First-principles data

Formula & Symmetry & System & Functional & Remark & ¹⁷⁷Hf Fermi contact hyperfine interaction [MHz] & ¹⁷⁷Hf anisotropic hyperfine parameter b (A∥ = a + 2b) [MHz] \\
\hline
hafnium zirconate (HfZrO4) & #7 & Ga_{Hf}-N_{O} associate, polar orthorhombic phase, Hf and Zr in alternate (001) planes, charge +1, spin 1/2, on the O site with 2 Hf and 1 Zr at a mean 2.11 Å, about C1 symmetry, nucleus: Hf with 7 O at 2.08 to 2.30 Å, 3.07 Å from the atom with the most spin & DD-PBE0 on HSE06 geometries & the isotropic part lacks core polarization & 23.0 & 2.26 \\